Compound; Space group; Theory; Formation energy [eV/atom]
tetragonal Cu2BaSb2; #129; r²SCAN+rVV10; -0.56